| crystal | space group | case | functional | remark | γ_surf [J/m^2] |
|---|---|---|---|---|---|
| NiFe2 | P-3m1, #164 | (10-10) surface, thickness t = 14.0 Å | GGA-PBEsol | doubtful: it includes the strain energy of another functional's geometry | 2.50 |
| ZrHfO4 | Pmmn, #59 | (0 1 0) surface, thickness t = 7.2 Å | LDA | doubtful: it includes the strain energy of another functional's geometry | 1.32 |